With r²SCAN+rVV10, we obtain for Li2TlGaSe4 (I-4, #82) an electron effective mass in the ab plane of 0.27 m₀ and an effective mass of electrons along the crystallographic c axis of 0.39 m₀.
Measurements on P (black phosphorus, Cmce) find an electron mass of 0.291 m_e (single crystal, cyclotron mass, field perpendicular to ac plane, 1.3-3.2 meV, cyclotron resonance). With r²SCAN+rVV10, we obtain for phosphorus (C2/m, #12) an electron effective mass along a direction 33° from the reciprocal axis c* of 0.38 m₀, a b-axis electron effective mass of 0.56 m₀ and an electron mass 33° off the a-axis of 2.3 m₀.
Calculations on Co2O(PO4) (C2/c, #15) with r²SCAN+U yield an electron effective mass me* at 8° from c of 2.7 m₀, a b-axis electron effective mass of 12 m₀ and a me* at 8° from the (100) plane normal of 17 m₀.
Calculations on SrSe2 (C2/c, #15) with r²SCAN+rVV10 yield an electron effective mass along the a axis of 0.094 m₀, a b-axis electron effective mass of 0.36 m₀ and a me* (⊥ ab) of 7.1 m₀.
Calculations on LiGa(SeO4)2 (C2/m, #12) with r2SCAN yield a b-axis electron effective mass of 0.37 m₀, an electron mass 15° off the a-axis of 0.64 m₀ and an electron effective mass along a direction 15° from the reciprocal axis c* of 0.81 m₀.
With r2SCAN, we obtain for Ag3BO3 (R-3c) an electron effective mass in the ab plane of 0.55 m₀ and an effective mass of electrons along the crystallographic c axis of 0.72 m₀.
With r²SCAN+U, we obtain for CrTa2O5N (Pmn21, #31) an electron effective mass along the a axis of 1.0 m₀, an effective mass of electrons along the crystallographic c axis of 1.4 m₀ and a b-axis electron effective mass of 1.4 m₀.
Calculations on Ra2AmSbO6 (R-3m) with r2SCAN yield an electron effective mass in the ab plane of 3.1 m₀ and an effective mass of electrons along the crystallographic c axis of 2.3 m₀.
With r²SCAN+rVV10, we obtain for Rb5PSe4Cl2 (Amm2, #38) a b-axis electron effective mass of 0.78 m₀, an effective mass of electrons along the crystallographic c axis of 1.4 m₀ and an electron effective mass along the a axis of 8.6 m₀.
Calculations on Rb2PmTbO4 (P2/m, #10) with r2SCAN yield a me* at 3° from [10−1] of 0.52 m₀, a me* at 3° from [101] of 0.69 m₀ and a b-axis electron effective mass of 0.70 m₀.
Calculations on NaRuF5 (C2/c) with r2SCAN yield an effective mass of electrons along the crystallographic c axis of 13 m₀.
Calculations on RbIn3Br4 (Cmmm, #65) with r²SCAN+rVV10 yield an electron effective mass along the a axis of 0.25 m₀, an effective mass of electrons along the crystallographic c axis of 0.27 m₀ and a b-axis electron effective mass of 1.0 m₀.
With r²SCAN+rVV10, we obtain for In2UCl4F2 (C2/m) an electron mass 19° off the a-axis of 20 m₀, a b-axis electron effective mass of 29 m₀ and an electron effective mass along a direction 19° from the reciprocal axis c* of 48 m₀.
With r²SCAN+rVV10, we obtain for Th2H2TeSe2 (R-3m) an electron effective mass in the ab plane of 0.64 m₀ and an effective mass of electrons along the crystallographic c axis of 0.95 m₀.
Calculations on KNa2PS4 (I-42m) with r²SCAN+rVV10 yield an electron effective mass in the ab plane of 0.77 m₀ and an effective mass of electrons along the crystallographic c axis of 0.59 m₀.
Calculations on BaScO(AsO4) (C2/c, #15) with r2SCAN yield a me* at 17° from the (100) plane normal of 0.47 m₀, a b-axis electron effective mass of 0.53 m₀ and an electron effective mass me* at 17° from c of 0.71 m₀.
Calculations on titanium(III) metaphosphate (Cc, #9) with r²SCAN+U yield a me* at 10° from the (100) plane normal of 3.4 m₀, an electron effective mass me* at 10° from c of 8.6 m₀ and a b-axis electron effective mass of 18 m₀.
Calculations on Sr2CaAsCl3 (P4/mmm, #123) with r²SCAN+rVV10 yield an electron effective mass in the ab plane of 0.56 m₀ and an effective mass of electrons along the crystallographic c axis of 0.49 m₀.
With r²SCAN+rVV10, we obtain for Rb2PaI2Br4 (I4/mmm, #139) an electron effective mass in the ab plane of 34 m₀.
Calculations on Ge5F12 (P21/c) with r2SCAN yield an electron effective mass along a direction 3° from the reciprocal axis c* of 1.8 m₀, a b-axis electron effective mass of 1.8 m₀ and an electron mass 3° off the a-axis of 4.5 m₀.
With r²SCAN+rVV10, we obtain for Rb2Ag2NpTe4 (C2/m, #12) an electron mass 7° off the a-axis of 2.1 m₀, a b-axis electron effective mass of 4.0 m₀ and an electron effective mass along a direction 7° from the reciprocal axis c* of 9.6 m₀.
Calculations on HgC4N2H4Br2 (C2/m) with r²SCAN+rVV10 yield a me* at 7° from the (100) plane normal of 1.1 m₀, a b-axis electron effective mass of 2.2 m₀ and an electron effective mass me* at 7° from c of 3.2 m₀.
With r²SCAN+rVV10, we obtain for BaV2O2F8 (P-1) a conduction-band effective mass at 8° to the b direction of 8.9 m₀, a me* at 10° from the (100) plane normal of 17 m₀ and an electron effective mass me* at 26° from c of 41 m₀.
With r²SCAN+U+rVV10, we obtain for CrCl2F (Immm, #71) an electron effective mass along the a axis of 0.80 m₀, an effective mass of electrons along the crystallographic c axis of 2.7 m₀ and a b-axis electron effective mass of 25 m₀.
Calculations on Li7Cu2N3 (R-3m) with r2SCAN yield an electron effective mass in the ab plane of 0.31 m₀ and an effective mass of electrons along the crystallographic c axis of 0.16 m₀.
Calculations on Mg2ZrTiN4 (P2/m, #10) with r2SCAN yield a b-axis electron effective mass of 0.37 m₀, a me* at 10° from [101] of 0.44 m₀ and a me* at 10° from [10−1] of 0.85 m₀.
With r2SCAN, we obtain for Cs2RbAl3F12 (R-3m) an electron effective mass in the ab plane of 0.47 m₀ and an effective mass of electrons along the crystallographic c axis of 0.55 m₀.
Calculations on cadmium diphosphide (P21/c, #14) with r2SCAN yield an electron effective mass me* at 2° from c of 0.15 m₀ and an electron effective mass perpendicular to that direction of 0.48 m₀.
With r2SCAN, we obtain for ErPS (Pnma, #62) an electron effective mass along the a axis of 0.12 m₀, a b-axis electron effective mass of 0.47 m₀ and an effective mass of electrons along the crystallographic c axis of 22 m₀.
With r2SCAN, we obtain for Ba2OsO5(OH) (Cm) a b-axis electron effective mass of 2.4 m₀, an electron effective mass me* at 2° from c of 2.7 m₀ and a me* at 2° from the (100) plane normal of 3.5 m₀.
With r²SCAN+rVV10, we obtain for cobalt(II) thiocyanate (C2/m, #12) a me* at 6° from the (100) plane normal of 2.7 m₀, an electron effective mass me* at 6° from c of 12 m₀ and a b-axis electron effective mass of 21 m₀.
With r2SCAN, we obtain for Ba3SmRhO6 (R-3c) an electron effective mass in the ab plane of 3.6 m₀ and an effective mass of electrons along the crystallographic c axis of 1.4 m₀.